Calculations on Sc2Ru5B2As (space group P4/mbm) with r²SCAN yield a 400–700 nm absorption cross section per volume of a sphere in water in the small-particle limit of 9.7 μm²/μm³ and a 700–1350 nm absorption cross section per volume of a sphere in water in the small-particle limit of 6.8 μm²/μm³.
Calculations on Cs₃La₂TbS₆ (space group C2/m) with r2SCAN+rVV10 shifted to the HSE06 gap yield a n(0) of 2.15, a high-frequency dielectric constant ε∞ of 4.63, a refractive index at 589 nm of 2.25, a long-wavelength Δn of 0.071, a Δn at 589 nm of 0.089 and an Abbe's number of 15.
Calculations on C₁₂H₁₃CdCl₂N₅ (space group P-1) with r2SCAN+rVV10 yield an incompressibility of 16 GPa.
With r²SCAN, we obtain for Ag₂Au₂Sb (space group P4/mbm) a reflectivity (450 nm) of 66 %, a reflectivity (550 nm) of 75 %, a reflectivity (633 nm) of 75 % and a reflectivity (650 nm) of 75 %.
With r²SCAN, we obtain for Ni₂TiGe (space group Fm-3m) a PDOS(EF) of nickel 3d orbitals per eV per atom of Ni of 0.51, a PDOS(EF) of titanium 3d orbitals per eV per atom of Ti of 0.78, a PDOS(EF) of germanium 4s orbitals per eV per atom of Ge of 0.016 and a PDOS(EF) of germanium 4p orbitals per eV per atom of Ge of 0.19.
With r²SCAN, we obtain for Ti₆BiSb (space group Amm2) an avg. Bader vol. (Ti) of 14.5 Å3, an avg. Bader vol. (Bi) of 29.6 Å3 and an avg. Bader vol. (Sb) of 29.3 Å3.
With r2SCAN+rVV10, we obtain for C₁₁H₁₇NO (space group C2) a band gap pressure coefficient of -97.2 meV/GPa, a computed change in band gap per unit volumetric strain of 0.97 eV, a computed rate of change of the minimum vertical gap with the natural logarithm of volume of 0.94 eV and a bulk modulus B of 10.0 GPa.
With r2SCAN+rVV10, we obtain for RbTlMoS₄ (space group Cmcm) a 4p orbital population per Rb atom (occupied states) of 6.0, a normalized first moment of the occupied Rb 4p projected density of states about the VBM of -10.45 eV, a 6s orbital population per Tl atom (occupied states) of 1.9, a normalized first moment of the occupied Tl 6s projected density of states about the VBM of -4.26 eV, a 6p orbital population per Tl atom (occupied states) of 0.9 and a 4d orbital population per Mo atom (occupied states) of 4.9.